Computed values

formula & space group & system & functional & remark & result \\
\hline
trigonal VTi$_2$CN$_2$ & P3m1 & - & PBEsol & - & DOS within ~0.2 eV of E$_F$ 0.441 states/eV per atom; G$_H$ 208.1 GPa; VRH-averaged elastic modulus E 508.2 GPa; C$_{11}$ 570.9 GPa; C$_{12}$ 151.8 GPa; C$_{13}$ 185.8 GPa \\
(101)-oriented tetragonal iron oxide FeO surface & P4$_2$/mmc & 9.7 Å film & PBEsol & not the ground state & DOS within ~0.2 eV of E$_F$ 0.768 states/eV per atom; spin polarization near E$_F$ -79.20 %; maximum local spin moment 3.113 μ_B \\
FeC2N2S2 & C2/m & sheet, 1 layer & rev-vdW-DF2 & - & DOS within ~0.2 eV of E$_F$ 0.443 states/eV per atom; spin polarization near E$_F$ -87.06 %; maximum local spin moment 3.374 μ_B \\
monoclinic intermetallic Co$_2$AgCu$_4$ & C2/m & - & PBE & - & DOS within ~0.2 eV of E$_F$ 0.793 states/eV per atom; spin polarization near E$_F$ -63.50 %; maximum local spin moment 1.669 μ_B \\